Compound; Symmetry; Method; Result
ScRbC2S5O; P1; DFT-r2SCAN; "density 2.447 g/cm³; mean distance to the nearest neighbour 1.797 Å; lattice constant a 5.652 Å; lattice constant b 5.765 Å; lattice constant c 8.160 Å; mean distance from O to its nearest neighbour 1.263 Å"
D019 InNi3; -; AM05+SOC; "density of states within about 0.2 eV of the Fermi level 1.145 states/eV per atom; largest spin moment on one atom 0.182 μB; largest orbital moment on one atom, in size 0.014 μB"